First-principles data

The neutral Al vacancy (V(Al)) in Sc2AlHf2N3 in P63/mmc was studied in r2SCAN meta-GGA, where its change of the net moment by a vacancy equals 3.49 μB.
A neutral Bi vacancy in BiTaO4 in Pnna was studied in r2SCAN meta-GGA, where its change of the net moment by a vacancy equals 1 μB.
Within HSE06 hybrid DFT, a neutral O vacancy in ilmenite-type ZnGeO3 in R-3 is found to have a change of the net moment by a vacancy of 0.00 μB.
The neutral Ca vacancy (V(Ca)) in Ca2Pd2Bi in Immm was studied in r2SCAN meta-GGA, where its change of the net moment by a vacancy equals 0.00 μB.
A neutral Cd vacancy in Mg2Cd2Te3Se in P-4m2 was studied in r²SCAN+rVV10, where its change of the net moment by a vacancy equals 0.00 μB.
The neutral Se vacancy (V(Se)) in RhAsSe in P213 was studied in r2SCAN meta-GGA, where its change of the net moment by a vacancy equals 0.00 μB.
Within r2SCAN meta-GGA, the neutral Co vacancy (V(Co)) in Y2Mn5Co12 in R-3m is found to have a change of the net moment by a vacancy of -0.58 μB.
The neutral Al vacancy (V(Al)) in Sr3Al3N5 in P-1 was studied in r2SCAN meta-GGA, where its change of the net moment by a vacancy equals 3 μB.
Within r2SCAN meta-GGA, the neutral N vacancy (V(N)) in ZrTa2N in P4/nmm is found to have a change of the net moment by a vacancy of 0.00 μB.
The neutral Hg vacancy (V(Hg)) in HgBeS2 in I-42d was studied in r2SCAN meta-GGA, where its change of the net moment by a vacancy equals 0.00 μB.
Within r²SCAN+rVV10, a neutral Te vacancy in Cs2Te in Fm-3m is found to have a change of the net moment by a vacancy of 0.00 μB.
The neutral Ba vacancy (V(Ba)) in BaPdGe3 in I4mm was studied in r²SCAN+rVV10, where its change of the net moment by a vacancy equals 0.00 μB.